DFT results

ordered GaAs₀.₅Sb₀.₅ (R3m), lattice fixed to that of In₂AsSb / GGA-PBE (remark: doubtful) / mean density of states in a window of roughly ±0.2 eV centred on E_F: 0.093 states/eV per atom
HgPbF6 (P4/mmm) / LDA / mean density of states in a window of roughly ±0.2 eV centred on E_F: 0.133 states/eV per atom